First-principles data

dissociation of adsorbed CN into C* and N* on Rh(211) / rev-vdW-DF2 (remark: this method missed its lab check) / activation energy (Ea) relative to the adsorbed reactant state: 1.61 eV
InGaZnO₄ in the amorphous phase, O atom (bonded to 2 In, 1 Ga and 1 Zn; 3.91 Å from the defect) at an O vacancy holding one H (charge +1; as H on metal; the missing O was bonded to 1 In, 1 Ga and 1 Zn; nearest metals In at 1.9 Å, Ga at 2.3 Å, Zn at 2.4 Å, In at 2.8 Å and In at 3.4 Å) / r²SCAN (remark: such values missed their lab check; a learned potential made the glass) / NQCC C_Q for ¹⁷O: 2.71 MHz / electric-field-gradient (EFG) asymmetry η: 0.52
As-doped 3C-SiC (F-43m, 4.5×10²⁰ cm⁻³, 0.926% of C sites substituted), periodic dopants in the neutral charge state, lattice vectors of the r2SCAN-relaxed undoped host / r²SCAN (remark: the same calculation in HSE06 missed its lab check) / spin-orbit correction to the optical effective mass m*_opt in a rigid-band model of the pristine host at equal electron density: 0.0 %
interstitial Si in amorphous W₂N, initially placed in the largest voids and relaxed, averaged over sites / r²SCAN (remark: a learned potential made the glass) / Bader charge of Si at the transition state of the easiest hop: 1.13 e / Bader volume of Si at the saddle point of the lowest-barrier hop: 10.5 Å^3 / Si magnetic moment at the saddle point of the easiest hop: 0.0 μ_B / first-neighbor distance of Si at the saddle of the hop with the lowest activation energy: 1.88 angstrom
slab model of the monoclinic ZrO₂ (100) surface (P21/c, free-standing, 2 cation layers), without adsorbed species / r2SCAN+rVV10 (remark: the same calculation in HSE06 missed its lab check; the k-mesh can miss a band edge) / ionization energy from the bulk VBM averaged over both surfaces: 7.49 eV
surface reaction AlH(ads) → Al(ads) + H(ads) on Ru(0001) / r2SCAN+rVV10//rev-vdW-DF2 (remark: the same calculation in rev-vdW-DF2 missed its lab check) / activation energy (Ea) relative to the adsorbed reactant state: 0.04 eV
S adatom on clean TiN(100), surface coverage 0.86 /nm² / r2SCAN+rVV10 (remark: a bond of the surface opens) / Bader charge on the adsorbate (net, positive for electron loss): -0.92 e / work function shift upon adsorption: 1.23 eV / size of the Hirshfeld-partitioned spin moment on the adsorbed species: 0.00 μ_B
gaseous Hf(OSiCl(OSiH3)2)Cl3 / ωB97X-D3(BJ) / magnitude of the dipole moment: 1.24 D
tetragonal ordered Ge₀.₂₅Si₀.₇₅ (P4̄m2), Rh atom occupying a Ge lattice site (RhGe), ordered alloy, chemical potentials referenced to the elemental phases / HSE (remark: a hybrid suits this metal reservoir poorly; not checked against measurements) / defect formation energy at mid-gap: 0.36 eV / equilibrium charge state for a mid-gap Fermi level: 0.00 e / defect formation energy of the +1 charge state for EF at the valence band edge: -0.07 eV / defect formation energy of the 0 charge state for EF at the valence band edge: 0.36 eV / defect formation energy of the -1 charge state for EF at the valence band edge: 1.07 eV
gas-phase dissociative ionization e⁻ + InH(OMe)2 → In(OMe)2 + H⁺ + 2 e⁻ / r2SCAN-D4//ωB97X-D3(BJ) (remark: not checked against measurements) / thermochemical threshold Eth(0 K): 16.28 eV
SiMe3(NHSiMe3) adsorbed on Si(111), with one CH3 on each top Si atom, not dissociated, surface concentration 0.87E14 cm-2 / r2SCAN+rVV10 / shortest adsorbate-surface H···H contact (non-bonded): 2.41 angstrom
α-cristobalite SiO2(101) with 2.4 OSiMe3 and 2.4 OH per nm², recoil ejection of CH3 from the surface, T = 0 K, supercell area 1.63 nm², outward normal recoil of the whole CH₃ species, with its C atom 1.00 Å deeper than the topmost atom and 1 C–Si bond to the surface / r²SCAN (remark: not checked against measurements) / unrelaxed binding energy of CH₃ (cost of removal as a neutral unit, all atoms fixed): 4.26 eV